Calculated properties

Compound & Symmetry & Case & Theory & Remark & Total spin magnetic moment of the cell [Bohr magnetons] & Highest spin moment of any atom [Bohr magnetons] \\
\hline
cubic Cs3CoH6 & Fm-3m & neutral hydrogen monovacancy (VH), periodic cell with 30 atoms & vdW-DF2 & - & 1 & 0.741 \\
monoclinic K2Al2O3F2 & C2/m & phosphorus dopant on an oxygen site (PO) (4-fold site), sublattice concentration 1/12 & r2SCAN & - & 1 & 0.444 \\
monoclinic CaTiP2O8 & C2/m & germanium dopant on a phosphorus site (GeP), sublattice concentration 1/6 & TM & - & 1 & 0.597 \\
SrPdF5 & C2/c & Ir substituting for Pd, 1 in 4 & LDA & - & 1 & 0.426 \\
CuAu-ordered copper indium sulfide & P-4m2 & titanium dopant on an indium site (TiIn), sublattice concentration 1/8 & PBEsol & - & 0.926 & 0.615 \\
cubic double perovskite strontium aluminum niobate & - & lead dopant on an aluminum site (PbAl), sublattice concentration 1/4 & r²SCAN+rVV10 & doubtful & 0.407 & 0.082 \\
rock-salt PbSe & Fm-3m & Pt substituting for Pb, 3.7% Pt & SCAN & - & 1.999 & 0.799 \\
sillimanite (Al2SiO5) & Pnma & Cu substituting for Al (6-fold site), 1 in 8 & mBJ & - & 2 & 1.178 \\